- the reaction cyclo[CH(SiI3)CHCHCHCH]* → (Cp)* + SiI3* on Si-terminated PtSi(011) (axes b < a < c): r2SCAN+rVV10//rev-vdW-DF2 (remark: not checked against measurements; a pose with a barely broken bond is lower) reaction energy at infinite separation of the adsorbed species -0.23 eV
- gaseous aniline: ωB97M-V without VV10//ωB97X-D3(BJ) net dipole moment 1.51 D, isotropic static electronic polarizability 12.1 Å^3
- reaction Ir(Me-amd)(CO)2* → Ir(CO)2* + Me-amd* on Si-terminated IrSi(011) (axes b < a < c), Me-amd: N,N'-dimethylacetamidinate: harmonic transition-state theory on r2SCAN+rVV10//rev-vdW-DF2 (remark: the same calculation in rev-vdW-DF2 missed its lab check on barriers) log10 of the forward rate constant in s⁻¹ at 200 °C 10.0, log10 of the forward rate constant in s⁻¹ at 300 °C 10.5, log10 of the forward rate constant in s⁻¹ at 400 °C 10.8, log10 of the reverse reaction rate per site in s⁻¹ at unit coverages and 300 °C 1.0, common logarithm of the reaction probability per molecule striking the surface from the gas at 300 °C 0.0
- cubic In<sub>2</sub>O<sub>3</sub>, O<sub>i</sub>–W<sub>In</sub>, charge +3, on the In site with 6 O at 2.13 to 2.23 Å, atom: In with 6 O at 2.08 to 2.39 Å, 3.4 Å from the defect: PBEsol ΔSCF on r2SCAN geometries (remark: such values missed their lab check, which had only other elements) In 3d core-level shift relative to the same site in the perfect crystal 1.20 eV, ΔE<sub>B</sub>(In 3d) relative to the perfect-crystal In site average 1.22 eV
- BHN(CH<sub>3</sub>)<sub>2</sub>* → N(CH<sub>3</sub>)<sub>2</sub>* + BH* on Mo(110): RPBE//rev-vdW-DF2 (remark: not checked against measurements) reaction energy at infinite separation of the adsorbed species 0.57 eV
- freestanding (011)-oriented HfO<sub>2</sub> thin film 8 cation layers thick, cut from the ferroelectric orthorhombic Pca2_1 phase, [001] polar axis, 1 N per 37 Å² cell replacing O on the positive side, each paired with one H⁺ added to the negative side: r2SCAN on r2SCAN+rVV10 geometries (remark: not checked against measurements; rough, as the bare film leaves this phase) E(modified film + released H<sub>2</sub>O) − E(bare film + consumed NH<sub>3</sub>), per pair of charges added to the faces 2.171 eV
- gaseous PdCp(allyl), name: (allyl)(cyclopentadienyl)palladium: ωB97X-D3(BJ) shortest center-to-ligand Pd-C distance 2.076 Å, maximum Pd–C distance (central atom to ligand) 2.432 Å, Cp-Pd-allyl angle 174 degrees
- AlH(CH<sub>3</sub>)<sub>2</sub>I* → Al(CH<sub>3</sub>)<sub>2</sub>I* + H* on the Al-terminated Al<sub>3</sub>Ti(110) surface: harmonic transition-state theory on rev-vdW-DF2 (remark: this method missed its lab check on barriers; an adsorbate has partly split) log10 of the reverse reaction rate per site in s⁻¹ at unit coverages and 300 °C 12.4
- OsSi (space group Pm-3m), off-center C on Si's site: RPBE (remark: not checked against measurements) E<sub>f</sub> − E<sub>f</sub>,min for C sites, Os-rich limit bounded by zero native defect formation energy 0.00 eV, E<sub>f</sub> − E<sub>f</sub>,min for C sites, Si-rich limit bounded by zero native defect formation energy 1.73 eV, ΔE<sub>f</sub> relative to the most stable C site (midpoint chemical potentials) 0.00 eV
- scission of surface-bound CH<sub>2</sub>C into surface-bound CH<sub>2</sub> and a carbon adatom on Cu(111): optB88-vdW//rev-vdW-DF2 (remark: the same calculation in rev-vdW-DF2 missed its lab check) activation energy (E<sub>a</sub>) relative to the adsorbed reactant state 2.66 eV
- overall reaction Mo(PF<sub>3</sub>)<sub>6</sub>(g) + (2/3) Si<sub>3</sub>H<sub>8</sub>(g) = MoSi<sub>2</sub>(s) + 6 PF<sub>3</sub>(g) + (8/3) H<sub>2</sub>(g): r2SCAN+rVV10//rev-vdW-DF2 (remark: this method missed its lab check, putting depositions too far uphill) ΔE<sub>rxn</sub> (electronic) 2.40 eV, ΔG<sub>rxn</sub> (200 °C, each gas at 1 bar) -2.91 eV, ΔG<sub>rxn</sub> (300 °C, each gas at 1 bar) -3.91 eV, ΔG<sub>rxn</sub> (400 °C, each gas at 1 bar) -4.89 eV
- wurtzite-type ZnO with sodium substituted on 16.7% and aluminum on 16.7% of the cation sites, zero stress, single Zn<sub>32</sub>Na<sub>8</sub>Al<sub>8</sub>O<sub>48</sub> SQS, lowest-energy unconstrained switching path found, 48 f.u. reversed: r2SCAN+rVV10 volume per cation site at the transition state 23.82 Å^3, c/a ratio at the transition state 1.572, computed band gap (at the transition state) 1.08 eV